formula & theory & remark & result \\
\hline
the gas-phase reaction [ZnH(NEt2)]2 → 2 ZnH(NEt2) & a collision-limit estimate on r²SCAN-D4//PBE0-D3(BJ) & not checked against measurements & log10 of the upper-bound first-order rate constant (s⁻¹) in the high-pressure limit at 200 °C 5.6; log10 of the upper-bound first-order rate constant (s⁻¹) in the high-pressure limit at 300 °C 8.0; log10 of the upper-bound first-order rate constant (s⁻¹) in the high-pressure limit at 400 °C 9.6 \\
vapor-phase SiH$_2$ insertion into a bond of SiCl(CH$_3$)$_3$ producing CH$_3$Si(CH$_3$)$_2$SiH$_2$Cl & PW6B95-D3(BJ)//ωB97X-D3(BJ) & - & ΔH$_{rxn}$ at 298 K -206.7 kJ/mol \\